| Compound | Symmetry | Functional | Remark | Result |
|---|---|---|---|---|
| Mn$_4$Pd$_3$Pt | P4/mmm | HISS | not the ground state | electronic DOS in a window of about ±0.2 eV centered on the Fermi energy 0.235 states/eV per atom; largest single-site spin moment (m$_{max}$) 4.543 μB |
| CsKAg$_2$ZrS$_4$ | P2 | DD-RSH-CAM | - | calculated bandgap 3.81 eV |